Computed values

FePd (space group R-3m) by DFT-PBEsol → volume per atom 13.3 Å3/atom
Ge<sub>2</sub>HfO<sub>8</sub>Zr (space group I-4, No. 82) by SevenNet-0 (machine-learned potential) → G<sub>H</sub> 79.63 GPa, VRH Young's modulus 211.9 GPa, elastic stiffness coefficient c<sub>11</sub> 365.5 GPa, elastic stiffness coefficient c<sub>12</sub> 164.3 GPa, elastic stiffness coefficient c<sub>13</sub> 134.2 GPa, elastic stiffness coefficient c<sub>33</sub> 296.4 GPa
In2AlSb2As (space group Imm2) by MACE-MPA-0 (machine-learned potential) → volume per atom 31.5 Å3/atom
CdHgSe<sub>2</sub>Te<sub>2</sub>Zn<sub>2</sub> (space group Cmm2, No. 35) by DFT-PBEsol (remark: doubtful: the gap is so narrow that the bands may be crossed or inverted) → calculated electronic band gap 0.11 eV
Co<sub>2</sub>Ta (space group Fd-3m, No. 227), -1% biaxial strain in the (111) plane by DFT-PBEsol → lattice parameter a 6.608 angstrom, crystal density 13.76 g/cm^3, ⟨d<sub>NN</sub>⟩ 2.462 angstrom, minimum first-shell coordination distance d<sub>min</sub> of Ta 2.727 angstrom, maximum distance from Ta to its first-shell neighbors 2.874 angstrom [measured: unstrained Co2Ta (α, MgZn2 type, P63/mmc): density 12.73 g/cm³ (X-ray density, X-ray diffraction); unstrained Co2Ta (MgCu2 type, Fd-3m): a = 6.765 Å]
ordered Zr<sub>0.5</sub>Ti<sub>0.5</sub>N (space group R-3m, No. 166) by DFT-r2SCAN → density of states N(E) averaged over approximately E<sub>F</sub> ± 0.2 eV 0.380 states/eV per atom, Fermi velocity averaged over the Fermi surface 6.979 10⁵ m/s
ordered GaP<sub>0.8</sub>As<sub>0.2</sub> (space group R3m, No. 160) by DFT-PBEsol (remark: doubtful) → electron effective mass 0.32 m_0
CuTaTe3 (copper tantalum telluride) (space group Amm2) by DFT-PBE → density of states N(E) averaged over approximately E<sub>F</sub> ± 0.2 eV 0.601 states/eV per atom
Si<sub>4</sub>TaTi (space group Amm2, No. 38) by DFT-PBE → density of states N(E) averaged over approximately E<sub>F</sub> ± 0.2 eV 0.432 states/eV per atom
SSiSr<sub>3</sub> (space group P3m1, No. 156), at 2 GPa by DFT-r2SCAN → volume per atom 31.2 Å3/atom
VW3MoC4N (space group Cm), +2.25% uniaxial strain along [100] by DFT-PBEsol → density of states N(E) averaged over approximately E<sub>F</sub> ± 0.2 eV 0.163 states/eV per atom, E<sub>strained</sub> − E<sub>unstrained</sub> 11.93 meV atom⁻¹, uniaxial stress (tension positive) 17.00 GPa
C<sub>3</sub>Si<sub>2</sub>Ta (space group Cm, No. 8) by DFT-PBEsol → mean radius of the first coordination shell around the tantalum site 2.226 angstrom
hexagonal close-packed Li, +3.6% biaxial strain in the (11-20) plane by DFT-PBEsol → calculated electronic band gap 0.00 eV [measured: unstrained Li (bcc, Im-3m): band gap 0 eV (a metal, no gap)]
Cl<sub>2</sub>Co, 2D form by LAK → E<sub>vac</sub> − E<sub>CBM</sub> 5.30 eV
AsBrCaSr (space group P4/mmm, No. 123) by DFT-PBE → compression modulus 36 GPa
B<sub>4</sub>La<sub>2</sub>Pt<sub>3</sub>Ru<sub>3</sub> (space group P6/mmm, No. 191), -2% biaxial strain in the (10-10) plane by DFT-PBEsol → density of states N(E) averaged over approximately E<sub>F</sub> ± 0.4 eV 0.435 states/eV per atom, E<sub>strained</sub> − E<sub>unstrained</sub> 11.67 meV atom⁻¹, half-trace of the in-plane stress tensor (compression negative) -7.220 GPa